First-principles data

one-shot HSE06 on r2SCAN+rVV10 orbitals and geometries run on substrate-free ZrO₂ film with a thickness of 6 cation layers, cut parallel to the (001) plane of the polar Pca21 crystal, P along [001], 1×2 supercell, 2 each of OH⁻ on the (+) polar surface and H⁺ on the (−) polar surface, Zr-site doping with 1 Sr plus 1 O vacancy per 53 Å² supercell, Sr in cation layer 1 counted from the (+) surface (remark: the same calculation in r2SCAN+rVV10 missed its lab check) finished: segregation energy from the film's middle (negative if favorable) = -1.209 eV per Sr